Computed values

## L12 Pt<sub>3</sub>Sn
DFT-PBEsol results
density of states within about 0.4 eV of the Fermi energy: 0.342 states/eV per atom

## Sc4IrCu2Al [R-3m]
DFT-PBEsol results
density of states within about 0.2 eV of the Fermi energy: 0.601 states/eV per atom
VRH shear modulus G: 47.40 GPa
Hill-averaged Young's modulus: 123.9 GPa
stiffness matrix element C11: 177.7 GPa
stiffness matrix element C12: 85.70 GPa
stiffness matrix element C13: 58.83 GPa

## Ta<sub>3</sub>Mo<sub>3</sub>S<sub>5</sub>NSe<sub>6</sub>, 2D sheet, close dopant pair
DFT (r2SCAN) results
unit-cell parameter a: 11.47 Å
cell parameter along the b axis: 19.90 Å
z<sub>max</sub> − z<sub>min</sub> of the atomic positions: 3.512 Å
minimum N–N separation: 3.254 Å

## monoclinic ZnWO<sub>4</sub>, La<sub>W</sub>, site fraction 1/4
DD-r2SCANH results
net spin magnetization integrated over the cell: 3 Bohr magnetons
maximum atom-resolved spin moment: 0.808 Bohr magnetons